Calculated properties

ordered In0.5Ga0.5As (space group R-3m) | DFT-r2SCAN | theoretical band-gap energy 0.00 eV [lab value: In0.5Ga0.5As (alloy): band gap 0.8 eV (polycrystal, 100 K, direct, n = 5e16 to 2.5e18 cm-3, photoconductivity)]
In3GaPSb3 (space group Pmm2) | DFT (LDA) | theoretical band-gap energy 0.00 eV
ordered Ba0.5Sr0.5TiO3 (space group P4/mmm) | DFT-HSE06 | theoretical band-gap energy 3.14 eV [lab value: Ba0.5Sr0.5TiO3 (alloy, Pm-3m): optical gap 3.2 eV (film, spin-coated at 8000 rpm on Si(100), annealed 850 C, reflectance Tauc plot)]
LaTaO4 (lanthanum tantalate) (space group P-4m2), in the unit cell of LuTaO4 | DFT-PBE | theoretical band-gap energy 1.50 eV
cubic strontium titanate, uniaxial [001] strain of +2%, laterally clamped | DFT-PBE | theoretical band-gap energy 1.77 eV [lab value: unstrained SrTiO3 (cubic perovskite, Pm-3m): band gap 3.25 eV]
GeF2 (germanium difluoride) (space group P2_12_12_1) | rev-vdW-DF2 | theoretical band-gap energy 4.09 eV
GaAlN2 (space group Cm), +1% uniaxial strain along [010], other dimensions held | HSE06@PBE | theoretical band-gap energy 4.23 eV
GeBi2STe3, 2D slab, εyy = +4.5%, other strain components zero, y in-plane and ⊥ shortest lattice vector | DFT-PBE (remark: doubtful: the gap is so narrow that the bands may be crossed or inverted) | theoretical band-gap energy 0.14 eV
PbZnS2 (space group Cm), (010) plane strained biaxially by -0.75% | TASK | theoretical band-gap energy 1.92 eV
Zr2NiZnAl2 (space group C2/m), (001) plane strained biaxially by -1% | DFT-PBE | theoretical band-gap energy 0.00 eV
CoSb2O4 (space group P4_2/mbc) | DFT-PBE | theoretical band-gap energy 0.00 eV
Ge7Si5 (space group Cm), (001) plane strained biaxially by -2.4% | DFT-PBEsol | theoretical band-gap energy 0.16 eV